DFT results

Compound; Space group; Method; Result
Ca2Rh4IrB4; Fmmm; r2SCAN meta-GGA; "B quadrupolar coupling constant CQ (absolute value) 0.889 MHz; highest B NQR frequency 0.511 MHz"
MnScN2; C2/m; r2SCAN meta-GGA; "Sc quadrupolar coupling constant CQ (absolute value) 8.65 MHz; highest Sc NQR frequency 1.78 MHz; EFG tensor eigenvalue Vzz for N -0.22 ×10²¹ V/m²; quadrupole asymmetry parameter for nitrogen 0.41; N quadrupolar coupling constant CQ (absolute value) 0.108 MHz; highest N NQR frequency 0.092 MHz"